We ran rev-vdW-DF2 on the reaction Ru(dmbd)(CO)3* → Ru(CH3C(CH2)C(CH2)CH2)(CO)3* + H* on Ru(10-15) (dmbd: 2,3-dimethylbutadiene) (remark: this method missed its lab check; it probably has a faster way to split; only an estimate, as no saddle converged) and found that its barrier height from the adsorbed reactant to the transition state is 0.52 eV and its transition-state level on the energy profile, with the gas-phase reactant as zero is -3.58 eV.
When the CCHC(O)CCHC* fragmentation step giving CCHC(C)O* + CHC* on an Mo(110) slab is calculated with r2SCAN+rVV10//rev-vdW-DF2 (remark: the same calculation in rev-vdW-DF2 missed its lab check), the barrier height from the adsorbed reactant to the transition state is 0.63 eV.